According to r²SCAN, the (100) facet of WRhNi6 (I4/mmm) (thickness t = 9.1 Å) has a calculated band gap of 0.00 eV.
At the WC level, ordered BaAl1.5Ga0.5O4 (P3) shows a calculated band gap of 3.78 eV.
At the PBEsol level, Ag substituting for Mn (11-fold site) in Mn2Ge (P63/mmc) (25% Ag) (remark: doubtful) shows a density of states within about 0.4 eV of the Fermi level of 0.781 states/eV per atom, a spin polarisation near the Fermi level of -0.78 %, a net spin moment of the cell of 3.876 μB and a largest spin moment on one atom of 3.007 μB.
At the PBEsol level, iron replacing silicon (Fe_Si) in Ir2Si (Pnma) (1 of 8 replaced) shows a density of states within about 0.4 eV of the Fermi level of 0.548 states/eV per atom, a spin polarisation near the Fermi level of 2.84 %, a net spin moment of the cell of 3.601 μB and a largest spin moment on one atom of 2.790 μB.
At the PBEsol level, SrNi4P2 (P42/mnm) shows a calculated band gap of 0.00 eV.
According to r²SCAN, SrZnGe (P-6m2) has a bulk modulus of 51 GPa.
At the HSE06 level, Sc4Ru2PdGa (R-3m) (remark: doubtful: it includes the strain energy of another functional's geometry) shows a formation energy of -0.83 eV per atom.
At the optB88-vdW level, Nb4WSi3 (I4/mcm) (remark: doubtful: it includes the strain energy of another functional's geometry) shows a formation energy of -0.48 eV per atom.
At the HISS+SOC level, the (100) surface of Rb2MgCl2I2 (I4/mmm) (5.1 Å film) shows a calculated smallest direct gap of 4.803 eV.
According to PBEsol, ScNiAl (P-62m) (remark: doubtful) has a density of states within about 0.2 eV of the Fermi level of 0.744 states/eV per atom.
According to MACE-MPA-0 (machine-learned potential), the (10-11) surface of Na2ThAs2 (P-3m1) (13.7 Å film) has a surface energy of 1.06 J/m².
According to r²SCAN, the (100) facet of MgIrGe (P4/nmm) (thickness t = 8.2 Å) has a work function of 4.30 eV.
According to optB88-vdW, a neutral zirconium vacancy (V_Zr) in Zr2AgS4 (I41/amd) (28-atom supercell, elemental reference states) (remark: doubtful: it includes the strain energy of another functional's geometry) has a formation energy of 3.50 eV.
According to r²SCAN, Cu4Si (I4/m) has a volume of 11.6 Å³ per atom.
According to HSE12s, CsNi2F6 (I41/amd) has a largest spin moment on one atom of 1.513 μB.
According to r²SCAN, a neutral palladium antisite on the lanthanum site (Pd_La) in La2Pd6B (P-3m1) (27-atom supercell, elemental reference states) has a formation energy of 2.80 eV.